Calculated properties

We ran harmonic transition-state theory on r2SCAN+rVV10//rev-vdW-DF2 on BH3* → BH2* + H* on acac-precovered Mo(321) (1.8 acac/nm²) (1.67 nm² cell, acac: acetylacetonate) (remark: the same calculation in rev-vdW-DF2 missed its lab check on clean surfaces' barriers; the layer has a lower arrangement that the search missed) and found that its lg(k_fwd/s⁻¹) at 200 °C is 13.0, its lg(k_fwd/s⁻¹) at 300 °C is 13.1, its lg(k_fwd/s⁻¹) at 400 °C is 13.1 and its log10 of the reverse reaction rate per site in s⁻¹ at unit coverages and 300 °C is 5.4.

When the reaction HCOOH* → HCOO* + H* on Rh(111) precovered with 3.0 PF3 per nm² (1.01 nm² cell) is calculated with harmonic transition-state theory on r2SCAN+rVV10//rev-vdW-DF2 (remark: the same calculation in rev-vdW-DF2 missed its lab check on clean surfaces' barriers; the slab's lower magnetic state isn't used), the lg(k_fwd/s⁻¹) at 200 °C is 10.1, the lg(k_fwd/s⁻¹) at 300 °C is 10.7, the lg(k_fwd/s⁻¹) at 400 °C is 11.0 and the log10 of the reverse reaction rate per site in s⁻¹ at unit coverages and 300 °C is 3.8.

When the reaction Ir(hfac)(CO)2* → Ir(hfac)(CO)* + CO* on Ir(111) precovered with 5.6 CO per nm² (1.61 nm² cell, hfac: hexafluoroacetylacetonate) is calculated with harmonic transition-state theory on r2SCAN+rVV10//rev-vdW-DF2 (remark: the same calculation in rev-vdW-DF2 missed its lab check on clean surfaces' barriers; may be too fast, as any rise to the separated fragments isn't counted), the lg(k_fwd/s⁻¹) at 200 °C is 11.0, the lg(k_fwd/s⁻¹) at 300 °C is 11.3, the lg(k_fwd/s⁻¹) at 400 °C is 11.5 and the log10(reaction probability per collision from the gas) at 300 °C, site blocking by the layer ignored is 0.0.

We ran harmonic transition-state theory on r2SCAN+rVV10//rev-vdW-DF2 on cyclo[C(CH(CH3)2)CHCHC(CH3)(O)CHCH]_ad + O_ad → cyclo[C(C(CH3)2)CHCHC(CH3)(O)CHCH]_ad + OH_ad on the (10-11) surface of Ru (remark: the same calculation in rev-vdW-DF2 missed its lab check on barriers; a lower path, on which other bonds change too, may exist; only an estimate, as no saddle converged) and found that its lg(k_f/s⁻¹) at 200 °C, site-normalised, unit coverages is -1.9, its lg(k_f/s⁻¹) at 300 °C, site-normalised, unit coverages is 0.7, its lg(k_f/s⁻¹) at 400 °C, site-normalised, unit coverages is 2.5 and its log10 of the reverse reaction rate per site in s⁻¹ at unit coverages and 300 °C is 0.7.

When the reaction Mo(CO)6* → Mo(CO)5* + CO* on Si-terminated tetragonal MoSi2(112) precovered with 4.8 CH3 per nm² (1.65 nm² cell) is calculated with harmonic transition-state theory on optB88-vdW//rev-vdW-DF2 (remark: the same calculation in rev-vdW-DF2 missed its lab check on clean surfaces' barriers; the surface itself rearranges; the layer rearranges into a higher form than its reference, and a lower one may exist; may be too fast, as any rise to the separated fragments isn't counted), the lg(k_fwd/s⁻¹) at 200 °C is -16.2, the lg(k_fwd/s⁻¹) at 300 °C is -11.6, the lg(k_fwd/s⁻¹) at 400 °C is -8.3 and the log10(reaction probability per collision from the gas) at 300 °C, site blocking by the layer ignored is -24.3.